gas-phase dissociation NEtMe2 → CH2NMe2 + CH3, parent molecule: ethyldimethylamine
functional: ωB97M-V//ωB97X-D3(BJ)
remark: not checked against measurements
bond dissociation energy (BDE) at 0 K: 3.40 eV

reaction Rh(acac)(cod)* → Rh(cyclo[CCH2CH2CHCHCH2CH2CH])(acac)* + H* on Rh(211), acac: acetylacetonate, cod: 1,5-cyclooctadiene
functional: harmonic transition-state theory on RPBE//rev-vdW-DF2
log10 of the forward rate constant in s⁻¹ at 200 °C: 12.4
log10 of the forward rate constant in s⁻¹ at 300 °C: 12.6
log10 of the forward rate constant in s⁻¹ at 400 °C: 12.8
lg(k_rev/s⁻¹) at 300 °C, site-normalised, unit coverages: 5.2
log10 of the reaction probability per gas-surface collision at 300 °C: -7.7

OH on unpassivated InP(110), molecular adsorption, coverage 0.68 nm⁻²
functional: HSE06-D3//r2SCAN+rVV10
remark: the same calculation in r2SCAN+rVV10 missed its lab check
E_slab+ads − E_slab − E_ads,free: -2.00 eV

α-quartz SiO2, Ge-F pair (Ge_Si–F_O), charge 0, spin 1/2, about C1 symmetry, nucleus: Si with 4 O at 1.60 to 1.61 Å, 3.17 Å from the atom with the most spin
functional: PBEsol on HSE06 geometries
remark: the isotropic part lacks core polarization
Fermi-contact hyperfine coupling a for silicon-29: -8.72 MHz
anisotropic HF interaction constant b for ²⁹Si (defined by A∥ = a + 2b): -1.40 MHz

ReCl4⁺ + Cl + 2e⁻ channel in electron ionization of gaseous ReCl5
functional: r2SCAN-D4//ωB97X-D3(BJ)
remark: not checked against measurements
E_th (thermochemical, 0 K): 10.83 eV

(111)-oriented bixbyite In2O3 with a clean surface, reaction In* + WCl6(g) → [1 W in In's place, with 3 Cl adsorbed]* + InCl3(g) at a top In atom (originally bonded to 5 O), 1.78 nm² slab cell
functional: r2SCAN+rVV10
remark: not checked against measurements
energy of reaction for the conversion: -5.66 eV

low-density a-InGaZnO4 model with ρ = 5.53 g·cm⁻³, O atom (bonded to 3 In and 1 Zn; 3.80 Å from the defect) at interstitial H (charge +1; as a hydroxyl; nearest metals In at 2.6 Å, In at 2.6 Å, Zn at 2.8 Å, Ga at 3.0 Å and Ga at 3.0 Å)
functional: LAK on r2SCAN geometries
remark: such values missed their lab check; a learned potential made the glass
C_Q(¹⁷O): -1.23 MHz

lone platinum atom on a free-standing one-layer 1H-TaS2 membrane with one vacant S column (two S atoms missing)
functional: r2SCAN+rVV10 on rev-vdW-DF2 geometries
remark: not checked against measurements; leaving the opening costs more; noisy, as this method makes the sheet falsely magnetic
activation energy for penetration of the sheet from the site where it lands: 1.02 eV

Pt (space group #225), free-standing 1.25 nm diameter [100] nanowire, 32 atoms per period
functional: PBEsol
N(E_F): 2.40 states/(eV atom)

4H-SiC(0001), with one H on each top Si atom, after adsorbing 4.1 HCl per nm², 0.98 nm² slab cell
functional: r2SCAN+rVV10
remark: a rebuilt layer, which a real surface needn't reach; on the hexagonally stacked one of this polytype's two terraces
mean Bader charge per added hydrogen atom bonded to 1 Si: -0.70 e
average H–Si bond length of added H bonded to 1 Si: 1.482 Å

silicon monovacancy near the interface of HfO2 with the (001) face of silicon, 8.5 Å into the Si from interface 1, the upper (001) face of Si against HfO2, at a site bonded to 4 Si, Fermi level at the VBM of Si, against Si
functional: HISS
remark: one site in one model; not checked against measurements
E_form(q = +2): 4.24 eV
E_form(q = +1): 4.17 eV
E_form(q = 0): 4.79 eV
E_form(q = -2): 7.04 eV

the gas-phase dissociation Cu(dmap)2 → Cu(dmap) + dmap, dmap: 1-dimethylamino-2-propoxo
functional: B2GP-PLYP-D3(BJ)//ωB97X-D3(BJ)
remark: not checked against measurements
bond dissociation energy (BDE) at 0 K: 3.33 eV